Simulation summary

Co3TbB2 (space group P6/mmm, No. 191)
functional: r2SCAN meta-GGA
remark: With all its spins parallel, the crystal lies 17 meV per spin above this order in r2SCAN, which is far less than in the model. So its spins don't follow the model, and none of these values can be relied on
⟨μ$_{spin}$(Co)⟩ including induced moments: 0.42 μ_B

CuMgGeO4 (space group Imma)
functional: r2SCAN+U
⟨μ$_{spin}$(Cu)⟩ including induced moments: 1 μ_B

Cs$_{2}$CuCl$_{4}$ (space group Pnma)
functional: r2SCAN+U+rVV10
⟨μ$_{spin}$(Cu)⟩ including induced moments: 1 μ_B

CuCo$_{2}$(PO$_{4}$)$_{2}$ (space group P-1)
functional: r2SCAN+U
⟨μ$_{spin}$(Cu)⟩ including induced moments: 1 μ_B
⟨μ$_{spin}$(Co)⟩ including induced moments: 3 μ_B

FeON (space group I4/mmm)
functional: r2SCAN meta-GGA
⟨μ$_{spin}$(Fe)⟩ including induced moments: 4 μ_B

BaAc2MnS5 (space group I4/mcm)
functional: r2SCAN+rVV10
⟨μ$_{spin}$(Mn)⟩ including induced moments: 5 μ_B

Cs2GdYS4 (space group P-3m1)
functional: r2SCAN+rVV10
⟨μ$_{spin}$(Gd)⟩ including induced moments: 7 μ_B

VRh$_{4}$Zn$_{3}$ (space group Pmmm)
functional: r2SCAN meta-GGA
⟨μ$_{spin}$(V)⟩ including induced moments: 0.36 μ_B

CrHfTaO$_{6}$ (space group P4$_{2}$nm)
functional: r2SCAN+U
⟨μ$_{spin}$(Cr)⟩ including induced moments: 3 μ_B

NdFe2Ge2 (space group I4/mmm)
functional: r2SCAN meta-GGA
⟨μ$_{spin}$(Fe)⟩ including induced moments: 2.67 μ_B

YMg$_{4}$Co (space group Pmma)
functional: r2SCAN meta-GGA
⟨μ$_{spin}$(Co)⟩ including induced moments: 0.90 μ_B

SrMnPF (space group P4/nmm)
functional: r2SCAN meta-GGA
⟨μ$_{spin}$(Mn)⟩ including induced moments: 4.35 μ_B